Computed values

SrSi2(001) [P4132], 4.9 Å thick film; PBE; γ_surf: 0.80 J/m²
InBP2 [P3m1], (11-20) surface, 5.5 Å film; r2SCAN+SOC (remark: doubtful: it includes the strain energy of another functional's geometry); γ_surf: 0.33 J/m²
IrCuGe2(010) [Pnnm], 13.1 Å thick film; PBEsol; γ_surf: 1.33 J/m²
FeB-type TiSi(001) [Pnma], 7.5 Å thick film; SevenNet-l3i5 (machine-learned potential); γ_surf: 2.35 J/m²
Ga3P2Sb(010) [Imm2], 6.1 Å thick film; PBEsol (remark: doubtful: it includes the strain energy of another functional's geometry); γ_surf: 0.84 J/m²
InN(10-10), 9.2 Å thick film; LDA (remark: doubtful: it includes the strain energy of another functional's geometry); γ_surf: 1.49 J/m²
NiFe [P4/mmm], (110) surface, 3.4 Å film; PBEsol; γ_surf: 2.63 J/m²
hexagonal WN(11-20) [P-6m2], 10.0 Å thick film; PBE (remark: doubtful: it includes the strain energy of another functional's geometry); γ_surf: 1.64 J/m²
rock-salt ZrN [Fm-3m], (001) surface, 11.4 Å film; PBEsol; γ_surf: 1.61 J/m²
InGaNAs(11-20) [P3m1], 3.7 Å thick film; PET-OMat-S (machine-learned potential); γ_surf: -0.08 J/m²
In2AlP2As(11-20) [P3m1], 6.2 Å thick film; PET-OMAD-S (machine-learned potential); γ_surf: 0.70 J/m²
WTaO4(100) [P-421m], 7.5 Å thick film; SevenNet-l3i5 (machine-learned potential); γ_surf: 1.10 J/m²
GaAl2As3(11-20) [P3m1], 6.0 Å thick film; r2SCAN+D4 (remark: doubtful: it includes the strain energy of another functional's geometry); γ_surf: 0.97 J/m²
HfTiSiGe [Pm], (010) surface, 12.9 Å film; PBEsol; γ_surf: 1.86 J/m²
YSc2N3(10-10) [P-3m1], 11.3 Å thick film; LDA (remark: doubtful: it includes the strain energy of another functional's geometry); γ_surf: 3.28 J/m²
Pb3Sn(0001) [P63/mmc], 8.5 Å thick film; PBEsol; γ_surf: 0.49 J/m²
IrCoGeSi(100) [P21], 4.7 Å thick film; revPBE (remark: doubtful: it includes the strain energy of another functional's geometry); γ_surf: 1.16 J/m²
PdNiGeSi(100) [Pmn21], 5.2 Å thick film; LDA (remark: doubtful: it includes the strain energy of another functional's geometry); γ_surf: 1.77 J/m²
MgInAlO4(11-20) [R3m], 8.2 Å thick film; PBEsol; γ_surf: 1.31 J/m²
GaB2N3(100) [Imm2], 4.1 Å thick film; PET-OMat-S (machine-learned potential); γ_surf: 1.75 J/m²
FeCoNi2(110) [Pmmm], 8.0 Å thick film; MACE-MPA-0 (machine-learned potential); γ_surf: 2.15 J/m²
InSb(110), 11.5 Å thick film; PBE (remark: doubtful: it includes the strain energy of another functional's geometry); γ_surf: 0.35 J/m²
AuBe [P213], (001) surface, 11.6 Å film; LDA (remark: doubtful: it includes the strain energy of another functional's geometry); γ_surf: 1.47 J/m²
NaCdSb(010) [Pnma], 4.7 Å thick film; MACE-MPA-0 (machine-learned potential); γ_surf: 0.41 J/m²
tetragonal WO3 [P4/ncc], (100) surface, 13.2 Å film; LDA (remark: doubtful: it includes the strain energy of another functional's geometry); γ_surf: 1.20 J/m²
Li2CrF6 [P42/mnm], (100) surface, 6.9 Å film; PET-OMat-S (machine-learned potential); γ_surf: 0.80 J/m²
hexagonal delafossite CuScO2(11-20), 6.4 Å thick film; CHGNet 0.3.0 (machine-learned potential); γ_surf: 0.71 J/m²
fluorite-type AuAl2(110), 10.7 Å thick film; r²SCAN (remark: doubtful: it includes the strain energy of another functional's geometry); γ_surf: 1.31 J/m²
CoFe(11-20) [R-3m], 5.1 Å thick film; PBE; γ_surf: 2.33 J/m²
YAlO3 [R-3c], (11-20) surface, 10.6 Å film; PBE; γ_surf: 1.22 J/m²
LiLaVO4 [P4/nmm], (100) surface, 3.8 Å film; PBE; γ_surf: 0.66 J/m²
ordered Cd0.25Zn0.75S(010) [Amm2], 14.0 Å thick film; PBEsol; γ_surf: 1.39 J/m²